Simulation summary

At the PET-OMat-S (machine-learned potential) level, chalcopyrite AgInS2 (I-42d) (-4.5% biaxial (001) strain at constant perpendicular cell length) shows an energy relative to the unstrained cell of 40.04 meV/atom and a mean in-plane stress, positive in tension of -6.284 GPa.

At the DFT-HSE06 level, MgCdRh2N2 (P4/mmm) shows a bulk modulus of 143 GPa.

According to DFT-PBEsol, Cu5AuIn2 (I4/mmm) has a lowest optical phonon at the zone centre (negative if imaginary) of -37.55 cm⁻¹.

According to PET-MAD-S 1.6 (machine-learned potential), Ag2Zn2AlInSe6 (P1) has an energy of formation of -0.7 eV per atom.